First-principles data

formula & functional & remark & result \\
\hline
a-B0.62Al0.3Zn0.08O1.46 & r2SCAN+rVV10 & a learned potential made the glass & ρ 2.456 g/cm³; Young modulus 58.8 GPa; mean cationic coordination number ⟨CN⟩ 3.52; bond length (mean) 1.583 Å; ΔEf -2.65 eV atom⁻¹ \\
a-P15S23Se62 & r2SCAN meta-GGA & a learned potential made the glass & static relative permittivity 7.88 \\
a-HfLaOxNy (Hf:La = 61:39, O:N = 92:8) & r2SCAN+rVV10 & a learned potential made the glass & ρ 8.047 g/cm³; Young modulus 110 GPa; mean cationic coordination number ⟨CN⟩ 6.28; bond length (mean) 2.262 Å; ΔEf -3.57 eV atom⁻¹ \\
a-LaZrOxNy (La:Zr = 74:26, O:N = 85:15) & r2SCAN+rVV10 & a learned potential made the glass & ρ 5.974 g/cm³; Young modulus 84.6 GPa; mean cationic coordination number ⟨CN⟩ 6.11; bond length (mean) 2.388 Å; ΔEf -3.32 eV atom⁻¹ \\
amorphous Si29B26N24H21 at 2.261 g/cm³ & r2SCAN+rVV10 & a learned potential made the glass & Young modulus 132 GPa; bond length (mean) 1.826 Å; ΔEf -0.372 eV atom⁻¹; P 2.6 GPa \\
B35Ni50Ta15 amorphous alloy & r2SCAN meta-GGA & a learned potential made the glass & ρ 10.06 g/cm³; mean coordination number (MCN) 11.4; bond length (mean) 2.392 Å; ΔEf -0.229 eV atom⁻¹ \\
a-Ge0.5Si0.5O2 & r2SCAN meta-GGA & a learned potential made the glass & static relative permittivity 4.60 \\
a-HfAlOxNy (Hf:Al = 62:38, O:N = 78:22) & r2SCAN meta-GGA & a learned potential made the glass & static relative permittivity 16.2 \\
Fe0.8P0.2 amorphous alloy & r2SCAN meta-GGA & a learned potential made the glass & ρ 7.114 g/cm³; mean coordination number (MCN) 12.2; bond length (mean) 2.570 Å; ΔEf -0.102 eV atom⁻¹ \\
amorphous Hf93Al7 oxynitride with 50% N & r2SCAN meta-GGA & a learned potential made the glass & static relative permittivity 24.5 \\
amorphous B57Li35Al8 oxide & r2SCAN meta-GGA & a learned potential made the glass & static relative permittivity 5.68 \\
a-Si0.77Sr0.14Mg0.09O1.77 & r2SCAN with HSE06's shift & a learned potential made the glass & calculated band gap energy by the Tauc method 6.73 eV; index of refraction (n) for 633 nm light 1.520 \\